## wurtzite AlN, missing Al atom paired with a S-on-N substitution (VAl–SN), charge -1, spin 1/2, about C1 symmetry, nucleus: N with 3 Al at 1.87 to 1.89 Å, with the most spin
DD-PBE0 on HSE06 geometries results
isotropic ¹⁴N hyperfine coupling a: 29.9 MHz
axial ¹⁴N hyperfine coupling b (A∥ = a + 2b): 37.6 MHz
quadrupole coupling eQVzz/h of ¹⁴N: 5.40 MHz
net spin on the atom (in its Voronoi cell): 0.821 electrons